{"formula": "YCuS2", "sg": "#14", "case": "neutral Cu vacancy (V_{Cu}), relative to the pure elements, supercell of 32 atoms", "xc": "DFT-HSE06", "remark": "doubtful: it includes the strain energy of another functional's geometry", "formation energy [eV]": 1.3}
{"formula": "BaCaAg2Zn2", "sg": "#164", "case": "(11-20)-oriented surface, 9.3 Å slab", "xc": "HSEsol+SOC", "remark": "doubtful: it includes the strain energy of another functional's geometry", "surface formation energy [J/m2]": 0.7}
{"formula": "CaMg2MnSe4", "sg": "Fmmm", "case": "Bi substituting for Se (next to 1 Ca, 4 Mg and 1 Mn), 1 in 16", "xc": "DFT (LDA)", "net spin magnetic moment per cell [μ_B]": 0.992, "maximum atom-resolved spin moment [μ_B]": 4.333}
{"formula": "CaYAuSn", "sg": "#216", "case": "(110)-oriented surface, 12.9 Å slab", "xc": "mBEEF", "WF [eV]": 3.5}
{"formula": "WRh3Al2", "case": "(101) surface slab, thickness ≈ 11 Å, indexed as {301} in the underlying tetragonal cell", "xc": "DFT-HSE06", "electronic DOS in a window of about ±0.2 eV centered on the Fermi energy [states/eV per atom]": 0.262}
{"formula": "RbNbI4Cl2", "sg": "#2", "xc": "sX-LDA", "theoretical energy band gap [eV]": 1.0}
{"formula": "Ag2IrF6", "sg": "#162", "xc": "r2SCAN+rVV10", "electronic DOS in a window of about ±0.4 eV centered on the Fermi energy [states/eV per atom]": 0.486, "spin polarization near EF [%]": -73.02, "maximum atom-resolved spin moment [μ_B]": 0.531}
{"formula": "Ba2LaRuS6", "sg": "Fm-3m", "xc": "DFT-r2SCAN", "remark": "not the ground state", "formation energy from the elements [eV per atom]": -1.6}